Computed values

Substitutional Pb on the Si site ($\mathrm{Pb_{Si}}$) in tetragonal Sr$_{5}$Ge$_{2}$Si in I4/mcm (1 out of 4) was studied in r2SCAN, where its unit-cell parameter a equals 8.186 Å, its c lattice constant equals 15.87 Å, its average bond length at the dopant site (8 nearest neighbors) equals 3.583 Å and its relative variation of the volume per atom equals 1.624 %.
Br substituting for Se in 2H-NbSe2 in P63/mmc (1 in 16) was studied in r2SCAN+D3(BJ)-ATM (remark: doubtful: the cells may differ in a second way, such as a distortion that only some of them made, so their differences needn't come from the stated change), where its electronic density of states near the Fermi level (within about 0.4 eV) equals 0.565 states/eV per atom.
Within r2SCAN, substitutional Pt on the Au site ($\mathrm{Pt_{Au}}$) in cubic AuRhNb$_{6}$ in Pm$\bar{3}$ (1 out of 4) is found to have an electronic density of states near the Fermi level (within about 0.4 eV) of 0.974 states/eV per atom.
tetragonal NaCoBa$_{2}$N in P4/mmm was studied in PBEsol+DMFT, where its largest local d moment surviving at long times in the paramagnet equals 0.825 μ_B, its maximum short-time (τ = 0) d-shell moment equals 1.706 μ_B and its quasiparticle mass enhancement factor m*/m$_{b}$ equals 1.956.
Substitutional Pd on the Ir site ($\mathrm{Pd_{Ir}}$) in hexagonal Ir$_{3}$Ru in P6$_{3}$/mmc (1 out of 18) was studied in r2SCAN, where its ΔE$_{sub}$ equals 0.54 eV.
Within PBEsol, monoclinic InAu$_{5}$Cu$_{3}$ in Cm is found to have an electronic density of states near the Fermi level (within about 0.4 eV) of 0.296 states/eV per atom.
A neutral Hg-on-S antisite ($\mathrm{Hg_{S}}$) (site 1 of 4) in monoclinic Zn$_{5}$Hg$_{2}$S$_{4}$Se$_{3}$ in Cm (pure-element reservoirs, 42-atom supercell) was studied in N12 (remark: doubtful: it includes the strain energy of another functional's geometry), where its E$_{f}$ equals 4.05 eV.
Within PBEsol+U, substitutional Pb on the Ge site ($\mathrm{Pb_{Ge}}$) in cubic Ni$_{2}$GeO$_{4}$ in Fd$\bar{3}$m (1 out of 4) is found to have a calculated width of the largest electronic gap close to E$_{F}$ of 0.881 eV and a calculated energy of the lowest unoccupied state relative to the highest occupied state of 0.881 eV.